Calculated properties

gas-phase reaction RhCl₂F + HF → RhClF₂ + HCl
functional: ωB97X-D3(BJ)
Rh–Cl bond distance (reacting bond, first reactant): 2.16 Å
first-reactant Mayer bond order for the Rh–Cl bond that undergoes reaction: 1.14
q(Rh) (Hirshfeld, reactant 1): 0.56 e
r(H-F) for the reacting bond of reactant 2: 0.93 Å
Mayer bond order of the second reactant's reacting hydrogen–fluorine bond: 0.97

prereaction complex for the ligand exchange RhHCl₂(g) + SiH₄(g) → RhH₂Cl(g) + SiH₃Cl(g), triplet state
functional: ωB97X-D3(BJ)
Rh–Cl separation for the bond that undergoes scission in the reaction: 2.24 Å
Mayer bond index of the Rh-Cl bond that the reaction cleaves: 0.99
Si–H separation for the bond that undergoes scission in the reaction: 1.54 Å
Mayer bond index of the Si-H bond that the reaction cleaves: 0.74
Rh-H bond distance (bond that forms during the reaction): 1.97 Å
MBO of the Rh–H bond that forms in the reaction: 0.22

reaction intermediate of RhCl(PF₃)₂(g) + SiHCl₃(g) → Rh(SiCl₃)(PF₃)₂(g) + HCl(g), S = 0, has the new Rh–Si bond and the Rh–Cl bond to be cleaved, lacks the other reacting bonds
functional: ωB97X-D3(BJ)
Rh–Cl separation for the bond that undergoes scission in the reaction: 2.32 Å
Mayer bond index of the Rh-Cl bond that the reaction cleaves: 0.84
H–Si separation for the bond that undergoes scission in the reaction: 2.09 Å
Mayer bond index of the H-Si bond that the reaction cleaves: 0.19
Rh-Si bond distance (bond that forms during the reaction): 2.24 Å
MBO of the Rh–Si bond that forms in the reaction: 1.05